DFT results

Compound; Space group; System; Method; Remark; Result
InAlP2; P-4m2; B_In, using elemental reference phases for the atomic chemical potentials; rev-vdW-DF2 with HSE06 band edges; not checked against measurements; "E_form (E_F at midgap) 0.96 eV; stable charge state q at midgap E_F 0.00 e"
Ga3AlP4; P-43m; In_Ga, ordered alloy, chemical potentials referenced to the elemental phases; HSE; not checked against measurements; "E_form (E_F at midgap) 0.57 eV; stable charge state q at midgap E_F 0.00 e; formation energy at the VBM for charge state 0 0.57 eV"